Calculated properties

formula  theory  result
three-coordinate F next to Sn in the HfO2 layer of a HfO2 (5 nm)/SiO2 (3.4 nm) gate stack  Ours   (r2SCAN, Freysoldt)  binding energy 0.0293 eV; MW 3.79 V; log₁₀(t_ret/s) 5.71; log₁₀ of the erasing time in s -2.92
CH4 on Ca in MgO(001)  VASP (PBE-D3)  binding energy 0.153 eV
N2/NaF(001) adsorption system at a substrate strain of −1%  CCSD(T) embedded in MP2 and periodic PBE-D3  binding energy 0.0747 eV
CH4 adsorbed at the Na site of LiF(001) under +2% strain  VASP (PBE-D3)  binding energy 0.0948 eV
N2 adsorbed at the Na site of LiF(001) under +2% strain  VASP (PBE-D3)  binding energy 0.103 eV